Relaxed structures from a DFT study of W on Si's site at the Si core of the basal 90° Shockley partial in SiC (P63mc)

They can include metastable forms and reference structures, such as a clean host or a free molecule. Learned potentials proposed many of the starting structures, and made any amorphous part.

The defect in the dipole's cell (C448Si447W, charge -2, net moment 1.9 μB), relaxed in r2SCAN:
896
Lattice="19.5527 -20.1928 -1.5565 17.7566 20.1928 1.5522 0 0 12.3107" pbc="T T T"
Si 8.972 -2.385 -0.185
C 8.887 -5.507 -0.063
C 26.414 -2.792 -0.053
C 17.594 -17.961 -0.011
Si 19.381 -17.341 -0.007
C 19.465 -15.447 -0.01
Si 15.953 -14.789 -0.009
Si 21.252 -14.824 -0.012
C 15.979 -12.899 -0.01
C 21.291 -12.921 -0.014
Si 14.211 -12.277 -0.01
Si 19.519 -12.289 -0.012
Si 24.857 -12.307 -0.021
C 14.205 -10.402 -0.012
C 19.52 -10.396 -0.012
C 24.864 -10.396 -0.017
Si 12.428 -9.794 -0.013
Si 17.741 -9.766 -0.011
Si 23.078 -9.76 -0.014
Si 28.431 -9.752 -0.019
C 12.407 -7.919 -0.018
C 17.712 -7.874 -0.011
C 23.06 -7.856 -0.012
C 28.439 -7.823 -0.014
Si 8.881 -7.357 -0.035
Si 14.166 -7.285 -0.012
Si 19.481 -7.243 -0.011
Si 24.839 -7.21 -0.014
Si 30.232 -7.189 -0.021
C 14.123 -5.407 -0.009
C 19.422 -5.354 -0.01
C 24.791 -5.318 -0.013
C 30.261 -5.277 -0.026
Si 10.641 -4.888 -0.019
Si 5.409 -4.814 -0.021
Si 15.867 -4.749 -0.007
Si 21.186 -4.709 -0.013
Si 26.575 -4.651 -0.015
Si 32.084 -4.675 -0.018
C 10.65 -3.057 -0.009
C 5.493 -2.928 -0.019
C 15.765 -2.858 0
C 21.063 -2.815 -0.017
C 32.206 -2.775 -0.034
Si 13.982 -2.253 0.003
Si 3.793 -2.237 0.011
Si 19.252 -2.199 -0.008
Si 24.595 -2.133 -0.02
Si 30.424 -2.079 -0.037
C 13.778 -0.365 0.027
C 19.044 -0.313 -0.004
C 36.025 -0.302 -0.005
C 4.059 -0.346 0.072
Si 5.933 0.246 0.123
Si 11.986 0.231 0.07
Si 27.191 0.358 0.459
Si 9.402 0.208 1.201
C 8.071 -3.029 1.363
Si 25.098 0.483 1.431
C 8.966 2.098 1.413
C 20.242 -17.979 1.535
C 22.128 -15.465 1.529
C 16.82 -15.426 1.53
Si 18.595 -14.808 1.529
Si 23.926 -14.849 1.521
C 13.331 -12.878 1.531
C 18.631 -12.91 1.527
C 23.96 -12.937 1.52
Si 16.864 -12.28 1.528
Si 22.183 -12.296 1.525
C 11.549 -10.413 1.527
C 16.86 -10.397 1.527
C 22.188 -10.397 1.526
C 27.539 -10.403 1.519
Si 9.772 -9.813 1.525
Si 15.084 -9.778 1.528
Si 20.406 -9.764 1.527
Si 25.759 -9.749 1.522
C 9.762 -7.947 1.512
C 15.057 -7.894 1.526
C 20.38 -7.865 1.528
C 25.756 -7.828 1.525
Si 11.526 -7.328 1.526
Si 16.818 -7.258 1.528
Si 22.155 -7.23 1.527
Si 27.545 -7.168 1.528
C 6.256 -5.46 1.515
C 11.504 -5.466 1.529
C 16.762 -5.372 1.531
C 22.098 -5.338 1.528
C 27.541 -5.235 1.532
Si 8.028 -4.878 1.457
Si 13.236 -4.788 1.529
Si 18.516 -4.727 1.53
Si 23.872 -4.683 1.526
Si 29.39 -4.598 1.523
C 2.894 -2.873 1.541
C 13.162 -2.897 1.541
C 18.399 -2.834 1.533
C 23.736 -2.79 1.526
C 29.593 -2.718 1.512
Si 6.372 -2.357 1.526
Si 11.392 -2.31 1.526
Si 16.601 -2.216 1.54
Si 21.917 -2.18 1.528
Si 33.135 -2.165 1.526
C 21.679 -0.295 1.529
C 33.382 -0.273 1.506
Si 19.886 0.326 1.539
Si 35.176 0.341 1.526
C 14.376 2.18 1.549
C 19.719 2.22 1.542
Si 5.184 2.799 1.543
Si 10.748 2.761 1.515
Si 16.149 2.822 1.545
Si 21.467 2.86 1.541
Si 31.884 2.914 1.548
C 5.254 4.7 1.535
C 10.688 4.664 1.529
C 16.066 4.714 1.542
C 21.395 4.747 1.546
C 31.939 4.796 1.547
Si 7.059 5.311 1.508
Si 12.468 5.32 1.538
Si 17.837 5.354 1.543
C 7.083 7.234 1.524
C 12.445 7.231 1.539
C 17.798 7.25 1.543
C 23.119 7.276 1.549
C 28.427 7.316 1.545
Si 10.656 7.861 1.535
Si 16.013 7.872 1.542
Si 21.344 7.882 1.545
Si 26.653 7.906 1.55
C 10.657 9.779 1.539
C 16.006 9.766 1.542
C 21.329 9.761 1.543
C 26.643 9.77 1.54
Si 14.228 10.407 1.541
Si 19.558 10.394 1.543
Si 24.868 10.377 1.541
C 24.865 12.246 1.535
C 14.251 12.313 1.544
C 19.572 12.285 1.543
Si 16.04 12.933 1.544
Si 21.347 12.896 1.542
C 16.099 14.825 1.547
C 21.391 14.778 1.542
Si 17.894 15.451 1.548
W 27.568 -2.097 1.554
C 11.152 -0.421 1.592
C 1.353 -0.317 1.552
C 16.383 -0.331 1.558
Si 3.156 0.305 1.569
Si 14.564 0.286 1.582
Si 30 0.449 1.556
C 3.36 2.195 1.551
C 30.124 2.329 1.567
C 24.918 2.353 1.558
Si 26.683 2.941 1.599
C 26.671 4.82 1.576
Si 23.151 5.393 1.552
Si 28.428 5.445 1.551
C 18.014 17.345 1.554
Si 16.267 17.997 1.55
C 6.745 -0.522 1.759
C 28.303 -0.129 1.824
C 8.277 -0.527 2.472
Si 8.807 -2.357 2.905
Si 8.88 -7.344 3.046
C 8.876 -5.483 3.02
Si 10.614 -4.833 3.049
C 24.365 -0.244 3.019
C 30.872 -0.219 3.048
Si 7.94 2.724 2.97
C 7.957 4.646 3.025
C 17.591 -17.961 3.071
Si 19.378 -17.34 3.071
C 19.463 -15.446 3.069
Si 15.96 -14.78 3.069
Si 21.249 -14.823 3.067
C 15.984 -12.894 3.068
C 21.289 -12.92 3.064
Si 14.213 -12.278 3.07
Si 19.517 -12.289 3.067
Si 24.859 -12.308 3.056
C 14.207 -10.404 3.068
C 19.519 -10.396 3.067
C 24.866 -10.396 3.061
Si 12.431 -9.798 3.065
Si 17.74 -9.768 3.068
Si 23.081 -9.758 3.064
Si 28.431 -9.749 3.059
C 12.414 -7.929 3.06
C 17.712 -7.875 3.068
C 23.064 -7.85 3.065
C 28.439 -7.82 3.066
Si 14.168 -7.285 3.064
Si 19.48 -7.243 3.068
Si 24.846 -7.2 3.064
Si 30.231 -7.187 3.068
C 14.126 -5.408 3.064
C 19.42 -5.355 3.07
C 24.804 -5.3 3.065
C 30.26 -5.272 3.075
Si 5.409 -4.82 3.064
Si 15.866 -4.747 3.07
Si 21.185 -4.71 3.068
Si 32.089 -4.68 3.071
Si 26.589 -4.616 3.08
C 5.498 -2.943 3.073
C 10.572 -2.938 3.056
C 15.762 -2.853 3.077
C 21.058 -2.818 3.07
C 32.218 -2.791 3.087
Si 3.788 -2.247 3.08
Si 13.973 -2.247 3.085
Si 19.25 -2.2 3.073
Si 24.601 -2.122 3.061
Si 30.451 -2.076 3.059
C 3.976 -0.351 3.111
C 13.693 -0.365 3.139
C 19.035 -0.315 3.073
C 36.015 -0.3 3.078
Si 5.765 0.244 3.146
Si 0.513 0.324 3.095
Si 17.239 0.311 3.085
Si 22.538 0.356 3.053
Si 32.599 0.375 3.068
C 6.071 2.133 3.067
C 11.658 2.122 3.085
C 17.064 2.205 3.082
C 22.347 2.245 3.084
C 32.735 2.269 3.083
Si 2.493 2.831 3.094
Si 13.448 2.785 3.089
Si 18.821 2.842 3.079
Si 24.076 2.914 3.097
Si 34.504 2.877 3.081
Si 29.296 3.005 3.102
C 13.375 4.684 3.079
C 18.739 4.73 3.081
C 24.032 4.791 3.101
C 29.31 4.859 3.09
Si 9.759 5.284 3.064
Si 15.155 5.337 3.081
Si 20.501 5.37 3.083
Si 25.789 5.428 3.105
Si 31.08 5.439 3.085
C 9.762 7.213 3.073
C 15.122 7.241 3.081
C 20.463 7.26 3.083
C 25.772 7.301 3.092
Si 7.981 7.869 3.067
Si 13.333 7.866 3.08
Si 18.684 7.877 3.082
Si 23.997 7.894 3.086
Si 29.313 7.913 3.084
C 13.331 9.772 3.08
C 18.672 9.764 3.081
C 23.984 9.764 3.081
Si 11.551 10.429 3.078
Si 16.898 10.401 3.081
Si 22.212 10.385 3.081
C 16.919 12.298 3.082
C 22.217 12.266 3.08
C 11.567 12.352 3.08
Si 18.7 12.918 3.083
Si 23.99 12.865 3.074
Si 13.364 12.961 3.08
C 18.756 14.806 3.086
C 13.414 14.86 3.081
Si 20.54 15.427 3.084
Si 15.224 15.473 3.085
C 15.345 17.368 3.088
Si 18.917 17.981 3.094
C 26.425 -2.721 3.155
Si 11.816 0.221 3.186
C 27.547 2.391 3.172
Si 27.926 0.586 3.482
Si 8.337 0.217 4.294
C 8.057 -3.008 4.496
Si 30.001 0.549 4.507
C 8.795 2.084 4.502
C 20.241 -17.977 4.61
C 22.127 -15.462 4.604
C 16.814 -15.432 4.609
Si 18.593 -14.81 4.609
Si 23.924 -14.849 4.596
C 13.326 -12.889 4.609
C 18.629 -12.912 4.607
C 23.96 -12.936 4.595
Si 16.862 -12.282 4.608
Si 22.184 -12.295 4.602
C 11.549 -10.412 4.605
C 16.859 -10.397 4.608
C 22.189 -10.395 4.604
C 27.538 -10.403 4.595
Si 9.772 -9.814 4.6
Si 15.083 -9.776 4.606
Si 20.407 -9.762 4.605
Si 25.759 -9.748 4.6
C 9.763 -7.949 4.585
C 15.056 -7.892 4.605
C 20.383 -7.862 4.606
C 25.755 -7.827 4.603
Si 11.525 -7.326 4.59
Si 16.817 -7.257 4.606
Si 22.16 -7.225 4.604
Si 27.54 -7.169 4.606
C 6.257 -5.465 4.597
C 11.502 -5.46 4.582
C 16.761 -5.372 4.609
C 22.106 -5.331 4.607
C 27.529 -5.239 4.617
Si 8.019 -4.87 4.556
Si 13.242 -4.799 4.603
Si 18.515 -4.727 4.609
Si 23.882 -4.67 4.604
Si 29.334 -4.585 4.594
C 2.897 -2.868 4.621
C 13.176 -2.918 4.612
C 18.397 -2.834 4.613
C 23.75 -2.773 4.616
C 29.336 -2.616 4.587
Si 11.411 -2.364 4.625
Si 6.377 -2.298 4.608
Si 16.602 -2.217 4.617
Si 21.918 -2.176 4.61
Si 33.148 -2.167 4.612
C 1.368 -0.318 4.643
C 16.396 -0.33 4.624
C 21.673 -0.294 4.585
C 33.392 -0.277 4.62
Si 14.589 0.288 4.64
Si 19.881 0.326 4.604
Si 35.179 0.341 4.625
Si 25.113 0.385 4.597
C 3.374 2.19 4.635
C 14.392 2.182 4.622
C 19.714 2.22 4.618
C 24.96 2.284 4.634
C 30.163 2.405 4.635
Si 10.678 2.689 4.597
Si 5.204 2.784 4.629
Si 16.157 2.825 4.621
Si 21.46 2.861 4.618
Si 31.909 2.943 4.625
C 10.655 4.624 4.609
C 5.261 4.69 4.615
C 16.07 4.716 4.619
C 21.392 4.749 4.623
C 31.953 4.816 4.623
Si 7.066 5.299 4.586
Si 12.451 5.3 4.615
Si 17.839 5.356 4.62
Si 23.144 5.407 4.628
Si 28.43 5.445 4.636
C 7.086 7.226 4.602
C 12.437 7.22 4.616
C 17.799 7.251 4.621
C 23.116 7.285 4.625
C 28.428 7.316 4.627
Si 10.653 7.862 4.612
Si 16.014 7.872 4.619
Si 21.341 7.885 4.623
Si 26.652 7.906 4.628
C 10.657 9.78 4.615
C 16.007 9.767 4.619
C 21.327 9.763 4.62
C 26.643 9.769 4.617
Si 14.228 10.41 4.618
Si 19.557 10.394 4.621
Si 24.868 10.379 4.618
C 14.251 12.316 4.619
C 19.571 12.284 4.621
C 24.865 12.25 4.612
Si 16.04 12.934 4.621
Si 21.346 12.895 4.62
C 16.099 14.826 4.623
C 21.39 14.776 4.621
Si 17.894 15.452 4.625
C 18.014 17.349 4.633
Si 16.264 17.998 4.631
Si 27.351 -2.053 4.663
C 6.594 -0.403 4.687
Si 3.184 0.3 4.667
Si 26.676 2.974 4.681
C 26.664 4.836 4.656
C 11.021 -0.534 4.836
C 26.888 -0.222 4.793
C 9.479 -0.554 5.513
Si 8.972 -2.385 5.97
C 17.591 -17.964 6.145
Si 19.379 -17.342 6.149
C 19.464 -15.448 6.146
Si 15.946 -14.797 6.147
Si 21.251 -14.824 6.144
C 15.975 -12.904 6.145
C 21.29 -12.92 6.142
Si 14.209 -12.278 6.146
Si 19.518 -12.289 6.144
Si 24.857 -12.307 6.134
C 14.204 -10.403 6.144
C 19.52 -10.396 6.144
C 24.865 -10.395 6.138
Si 12.428 -9.794 6.143
Si 17.741 -9.767 6.145
Si 23.083 -9.754 6.141
Si 28.432 -9.754 6.135
C 12.407 -7.919 6.137
C 17.713 -7.874 6.145
C 23.069 -7.844 6.143
C 28.44 -7.827 6.139
Si 8.881 -7.357 6.121
Si 14.166 -7.285 6.144
Si 19.482 -7.242 6.145
Si 24.853 -7.194 6.142
Si 30.232 -7.195 6.131
C 8.887 -5.507 6.093
C 14.122 -5.407 6.146
C 19.422 -5.353 6.147
C 24.819 -5.283 6.146
C 30.259 -5.281 6.125
Si 10.641 -4.888 6.136
Si 5.409 -4.814 6.134
Si 15.866 -4.749 6.148
Si 21.186 -4.707 6.145
Si 32.082 -4.683 6.138
C 10.65 -3.057 6.146
C 5.493 -2.928 6.136
C 21.058 -2.813 6.149
C 32.172 -2.78 6.136
Si 30.379 -2.1 6.12
C 24.228 -0.261 6.105
C 30.676 -0.214 6.101
Si 22.484 0.347 6.13
Si 32.518 0.372 6.135
C 11.684 2.124 6.141
Si 7.95 2.725 6.091
C 7.96 4.649 6.124
Si 9.759 5.288 6.143
C 9.762 7.216 6.149
Si 7.981 7.869 6.143
Si 26.613 -4.611 6.176
C 15.763 -2.857 6.155
C 26.555 -2.68 6.243
Si 13.982 -2.253 6.158
Si 3.794 -2.237 6.166
Si 19.248 -2.199 6.152
Si 24.624 -2.118 6.163
C 13.778 -0.365 6.182
C 4.059 -0.346 6.227
C 19.042 -0.313 6.155
C 36.028 -0.304 6.156
Si 11.985 0.231 6.226
Si 0.51 0.325 6.171
Si 17.233 0.311 6.167
C 6.102 2.142 6.183
C 17.062 2.204 6.163
C 22.343 2.244 6.153
C 32.714 2.259 6.162
C 27.519 2.355 6.234
Si 2.492 2.836 6.168
Si 13.46 2.797 6.152
Si 18.821 2.839 6.16
Si 24.069 2.927 6.157
Si 29.276 2.947 6.182
Si 34.493 2.868 6.162
C 13.381 4.691 6.154
C 18.739 4.728 6.16
C 24.029 4.798 6.162
C 29.297 4.823 6.174
Si 15.158 5.34 6.156
Si 20.502 5.369 6.162
Si 25.785 5.438 6.186
Si 31.069 5.423 6.163
C 15.124 7.242 6.157
C 20.463 7.259 6.162
C 25.77 7.307 6.171
Si 13.334 7.864 6.154
Si 18.684 7.877 6.16
Si 23.995 7.897 6.165
Si 29.313 7.916 6.163
C 13.333 9.769 6.155
C 18.672 9.764 6.16
C 23.983 9.765 6.158
Si 11.553 10.424 6.154
Si 16.898 10.4 6.159
Si 22.211 10.386 6.159
C 11.573 12.34 6.156
C 16.919 12.298 6.16
C 22.217 12.266 6.158
Si 18.7 12.918 6.16
Si 23.99 12.862 6.153
Si 13.368 12.956 6.16
C 18.756 14.807 6.163
C 13.42 14.852 6.163
Si 20.541 15.429 6.163
Si 15.228 15.47 6.165
C 15.353 17.365 6.173
Si 18.919 17.981 6.176
Si 5.934 0.246 6.278
Si 27.173 0.535 6.526
Si 9.402 0.208 7.356
C 8.072 -3.029 7.518
Si 8.028 -4.878 7.613
Si 25.079 0.526 7.564
C 8.966 2.098 7.568
C 20.242 -17.98 7.69
C 22.128 -15.465 7.684
C 16.814 -15.431 7.685
Si 18.592 -14.81 7.684
Si 23.926 -14.849 7.676
C 13.329 -12.884 7.685
C 18.629 -12.912 7.682
C 23.96 -12.937 7.675
Si 16.861 -12.283 7.683
Si 22.184 -12.295 7.679
C 11.549 -10.414 7.684
C 16.859 -10.399 7.682
C 22.19 -10.393 7.68
C 27.539 -10.406 7.673
Si 9.772 -9.813 7.681
Si 15.083 -9.779 7.683
Si 20.407 -9.762 7.682
Si 25.759 -9.751 7.677
C 9.762 -7.947 7.667
C 15.057 -7.895 7.681
C 20.384 -7.862 7.683
C 25.757 -7.83 7.68
Si 11.526 -7.328 7.682
Si 16.817 -7.258 7.684
Si 22.16 -7.225 7.682
Si 27.546 -7.183 7.682
C 6.256 -5.46 7.671
C 11.504 -5.466 7.684
C 16.761 -5.373 7.686
C 22.106 -5.331 7.683
C 27.553 -5.268 7.689
Si 13.236 -4.788 7.684
Si 18.514 -4.727 7.686
Si 23.882 -4.674 7.683
Si 29.383 -4.65 7.68
C 2.896 -2.874 7.696
C 13.162 -2.897 7.696
C 18.393 -2.834 7.689
C 23.757 -2.783 7.685
C 29.456 -2.756 7.682
Si 6.373 -2.357 7.681
Si 11.392 -2.31 7.681
Si 16.598 -2.216 7.696
Si 21.922 -2.177 7.686
Si 33.123 -2.17 7.682
Si 27.657 -2.09 7.75
C 11.151 -0.421 7.747
C 1.355 -0.318 7.708
C 16.382 -0.33 7.714
C 21.683 -0.294 7.687
C 33.379 -0.28 7.665
Si 3.158 0.305 7.725
Si 14.563 0.286 7.738
Si 19.887 0.326 7.696
Si 35.175 0.338 7.684
Si 29.938 0.395 7.688
C 3.36 2.195 7.707
C 14.376 2.18 7.705
C 19.721 2.22 7.698
C 30.091 2.29 7.719
C 24.912 2.381 7.71
Si 5.184 2.799 7.698
Si 10.748 2.761 7.67
Si 16.149 2.822 7.701
Si 21.469 2.86 7.697
Si 31.866 2.893 7.703
C 5.254 4.7 7.69
C 10.688 4.664 7.684
C 16.066 4.714 7.697
C 21.395 4.747 7.702
C 26.667 4.842 7.734
C 31.928 4.781 7.702
Si 7.059 5.311 7.663
Si 12.468 5.32 7.693
Si 17.837 5.354 7.698
Si 23.149 5.397 7.71
Si 28.429 5.453 7.709
C 7.083 7.234 7.679
C 12.445 7.231 7.694
C 17.798 7.25 7.698
C 23.119 7.278 7.705
C 28.427 7.32 7.701
Si 10.656 7.86 7.69
Si 16.013 7.871 7.697
Si 21.343 7.883 7.701
Si 26.652 7.909 7.707
C 10.658 9.778 7.693
C 16.007 9.766 7.698
C 21.329 9.762 7.698
C 26.643 9.772 7.696
Si 14.228 10.407 7.696
Si 19.558 10.394 7.698
Si 24.867 10.377 7.697
C 24.864 12.246 7.691
C 14.251 12.311 7.698
C 19.572 12.285 7.699
Si 16.04 12.932 7.7
Si 21.347 12.896 7.697
C 16.099 14.824 7.703
C 21.391 14.778 7.698
Si 17.894 15.45 7.704
C 18.015 17.344 7.712
Si 16.268 17.996 7.709
Si 26.668 2.982 7.766
C 6.746 -0.523 7.914
C 28.166 -0.239 7.888
C 8.277 -0.527 8.627
Si 8.807 -2.357 9.061
Si 7.941 2.724 9.126
C 17.588 -17.962 9.223
Si 19.376 -17.34 9.225
C 19.462 -15.447 9.223
Si 15.957 -14.783 9.225
Si 21.249 -14.823 9.221
C 15.982 -12.896 9.224
C 21.289 -12.92 9.218
Si 14.211 -12.281 9.226
Si 19.517 -12.289 9.221
Si 24.859 -12.309 9.211
C 14.206 -10.406 9.223
C 19.519 -10.396 9.221
C 24.866 -10.398 9.215
Si 12.431 -9.799 9.221
Si 17.74 -9.768 9.222
Si 23.083 -9.756 9.219
Si 28.432 -9.756 9.214
C 12.414 -7.929 9.215
C 17.712 -7.875 9.222
C 23.069 -7.846 9.22
C 28.441 -7.833 9.22
Si 8.88 -7.344 9.201
Si 14.168 -7.286 9.219
Si 19.481 -7.243 9.222
Si 24.853 -7.198 9.22
Si 30.232 -7.198 9.225
C 8.876 -5.483 9.176
C 14.125 -5.408 9.219
C 19.42 -5.355 9.223
C 24.82 -5.291 9.218
C 30.261 -5.284 9.234
Si 5.41 -4.82 9.22
Si 10.614 -4.833 9.205
Si 15.865 -4.747 9.225
Si 21.184 -4.71 9.221
Si 32.087 -4.691 9.226
Si 26.615 -4.622 9.216
C 5.499 -2.943 9.228
C 10.572 -2.938 9.211
C 15.76 -2.854 9.233
C 21.053 -2.819 9.218
C 32.189 -2.798 9.232
C 26.561 -2.696 9.197
Si 3.789 -2.247 9.236
Si 13.972 -2.247 9.24
Si 19.247 -2.201 9.226
Si 24.666 -2.124 9.193
Si 30.41 -2.108 9.227
C 19.036 -0.315 9.228
C 36.016 -0.302 9.233
C 24.4 -0.241 9.161
C 30.828 -0.246 9.18
Si 0.514 0.323 9.25
Si 17.239 0.311 9.241
Si 22.551 0.354 9.207
Si 32.573 0.363 9.213
C 6.071 2.133 9.222
C 11.658 2.122 9.24
C 17.065 2.205 9.237
C 22.353 2.243 9.239
C 32.72 2.258 9.236
Si 2.493 2.83 9.249
Si 13.448 2.785 9.244
Si 18.822 2.842 9.235
Si 34.495 2.871 9.235
C 7.958 4.646 9.18
C 13.375 4.684 9.235
C 18.739 4.73 9.237
C 29.304 4.849 9.242
Si 9.759 5.283 9.219
Si 15.155 5.337 9.237
Si 20.502 5.37 9.24
Si 31.074 5.433 9.241
C 9.762 7.213 9.228
C 15.122 7.241 9.236
C 20.463 7.26 9.239
Si 7.981 7.868 9.222
Si 13.333 7.865 9.235
Si 18.684 7.876 9.237
Si 23.996 7.895 9.244
Si 29.312 7.913 9.241
C 13.332 9.771 9.236
C 18.672 9.764 9.237
C 23.983 9.764 9.236
Si 11.552 10.426 9.233
Si 16.898 10.4 9.236
Si 22.212 10.386 9.237
C 11.568 12.349 9.234
C 16.92 12.297 9.238
C 22.217 12.266 9.235
Si 18.7 12.917 9.238
Si 23.99 12.864 9.229
Si 13.365 12.957 9.235
C 18.757 14.805 9.241
C 13.414 14.854 9.236
Si 20.541 15.426 9.239
Si 15.224 15.47 9.24
C 15.337 17.366 9.243
Si 18.92 17.98 9.25
C 3.977 -0.351 9.266
C 13.692 -0.365 9.295
Si 5.766 0.244 9.301
Si 11.816 0.221 9.342
C 27.533 2.369 9.309
Si 24.076 2.92 9.263
Si 29.282 2.993 9.255
C 24.032 4.794 9.259
Si 25.788 5.431 9.271
C 25.771 7.303 9.25
Si 27.879 0.552 9.609
Si 8.337 0.217 10.449
Si 29.979 0.544 10.642
C 9.763 -7.949 10.74
Si 11.525 -7.326 10.745
C 11.502 -5.46 10.738
Si 8.019 -4.87 10.711
C 8.057 -3.008 10.651
C 23.755 -2.775 10.73
Si 21.923 -2.178 10.747
C 21.682 -0.295 10.736
C 8.795 2.084 10.657
Si 7.066 5.298 10.741
C 20.24 -17.977 10.763
C 22.127 -15.462 10.759
C 16.816 -15.43 10.763
Si 18.594 -14.809 10.763
Si 23.924 -14.849 10.751
C 13.326 -12.89 10.764
C 18.63 -12.911 10.761
C 23.96 -12.937 10.751
Si 16.863 -12.281 10.762
Si 22.183 -12.296 10.756
C 11.549 -10.415 10.76
C 16.86 -10.397 10.761
C 22.189 -10.397 10.757
C 27.539 -10.405 10.751
Si 9.773 -9.815 10.755
Si 15.084 -9.776 10.761
Si 20.407 -9.763 10.759
Si 25.758 -9.752 10.754
C 15.056 -7.892 10.759
C 20.382 -7.863 10.76
C 25.755 -7.833 10.758
Si 16.817 -7.258 10.761
Si 22.159 -7.227 10.76
Si 27.542 -7.179 10.756
C 6.257 -5.466 10.752
C 16.761 -5.372 10.763
C 22.105 -5.332 10.758
C 27.532 -5.261 10.759
Si 13.242 -4.799 10.759
Si 18.515 -4.727 10.763
Si 23.881 -4.674 10.754
Si 29.335 -4.595 10.763
C 2.897 -2.868 10.776
C 13.176 -2.919 10.768
C 18.397 -2.835 10.766
C 29.337 -2.626 10.763
Si 11.411 -2.364 10.781
Si 6.377 -2.298 10.764
Si 16.602 -2.217 10.771
Si 33.15 -2.169 10.757
Si 27.334 -2.08 10.805
C 6.594 -0.403 10.843
C 1.369 -0.318 10.798
C 16.396 -0.331 10.778
C 33.381 -0.277 10.763
Si 3.184 0.3 10.822
Si 14.589 0.288 10.795
Si 19.886 0.325 10.758
Si 35.173 0.341 10.773
Si 25.127 0.379 10.763
C 3.374 2.189 10.79
C 14.392 2.182 10.778
C 19.716 2.219 10.773
C 24.96 2.277 10.791
C 30.15 2.394 10.781
Si 10.678 2.688 10.752
Si 5.204 2.784 10.784
Si 16.157 2.825 10.776
Si 21.463 2.859 10.776
Si 31.899 2.937 10.779
C 10.655 4.623 10.764
C 5.261 4.69 10.77
C 16.07 4.715 10.774
C 21.393 4.747 10.778
C 26.667 4.817 10.811
C 31.948 4.811 10.778
Si 12.451 5.299 10.771
Si 17.839 5.356 10.775
Si 23.145 5.405 10.788
Si 28.428 5.436 10.794
C 7.086 7.226 10.757
C 12.438 7.219 10.771
C 17.799 7.251 10.776
C 23.116 7.283 10.782
C 28.428 7.31 10.781
Si 10.654 7.86 10.768
Si 16.014 7.872 10.774
Si 21.341 7.885 10.779
Si 26.653 7.904 10.786
C 10.658 9.777 10.771
C 16.007 9.766 10.775
C 21.328 9.763 10.776
C 26.643 9.768 10.773
Si 14.229 10.409 10.774
Si 19.557 10.394 10.776
Si 24.869 10.378 10.774
C 24.866 12.25 10.768
C 14.251 12.314 10.775
C 19.572 12.284 10.777
Si 16.04 12.933 10.776
Si 21.346 12.895 10.775
C 16.099 14.825 10.778
C 21.39 14.775 10.776
Si 17.895 15.451 10.78
C 18.015 17.348 10.785
Si 16.265 17.997 10.782
C 26.888 -0.254 10.942
Si 26.684 2.942 10.854
C 11.021 -0.534 10.991
C 9.48 -0.554 11.668
C 30.679 -0.191 12.243
Si 7.95 2.725 12.246
C 24.232 -0.266 12.261
Si 0.507 0.325 12.323
Si 17.234 0.31 12.321
Si 22.49 0.346 12.286
Si 32.518 0.381 12.283
C 6.102 2.142 12.338
C 11.684 2.124 12.296
C 17.062 2.204 12.317
C 22.343 2.242 12.31
C 32.717 2.266 12.314
Si 2.492 2.836 12.322
Si 13.46 2.797 12.308
Si 18.822 2.839 12.314
Si 24.075 2.912 12.32
Si 29.263 2.928 12.341
Si 34.495 2.87 12.315
C 7.96 4.649 12.28
C 13.381 4.691 12.31
C 18.739 4.728 12.315
C 24.031 4.789 12.319
C 29.297 4.813 12.328
Si 9.76 5.288 12.298
Si 15.158 5.34 12.311
Si 20.501 5.368 12.317
Si 25.79 5.424 12.342
Si 31.067 5.42 12.32
C 9.763 7.215 12.305
C 15.124 7.242 12.313
C 20.463 7.259 12.317
C 25.771 7.298 12.326
Si 7.981 7.868 12.3
Si 13.334 7.864 12.31
Si 18.684 7.876 12.315
Si 23.997 7.893 12.321
Si 29.312 7.912 12.318
C 13.333 9.769 12.311
C 18.672 9.764 12.315
C 23.984 9.763 12.314
Si 11.553 10.422 12.311
Si 16.898 10.4 12.314
Si 22.212 10.385 12.314
C 11.573 12.338 12.314
C 16.919 12.298 12.315
C 22.217 12.265 12.313
Si 18.7 12.918 12.316
Si 23.99 12.862 12.308
Si 13.368 12.955 12.315
C 18.756 14.807 12.318
C 13.421 14.851 12.318
Si 20.541 15.429 12.318
Si 15.228 15.47 12.317
C 15.354 17.365 12.318
Si 18.92 17.981 12.329
C 27.523 2.289 12.388
